Calculated properties

Compound & Symmetry & Case & Method & Density of states N(E) averaged over approximately E_F ± 0.4 eV [states/eV per atom] \\
\hline
Ti4GeC2Bi & P-6m2 & - & PBEsol & 0.597 \\
hexagonal ZrNi₃Ge₂ & P6₃/mmc & Hf_Zr center, on 1 of 6 sublattice sites & PBEsol & 0.640 \\
Y2IrRh3Ge4 & P-4m2 & neutral Ir interstitial, 30-atom cell & LAK & 0.381 \\
monoclinic NiGeP₃ & Cc & Bᵢ (q = 0) center, supercell size: 30 atoms & r²SCAN & 0.303 \\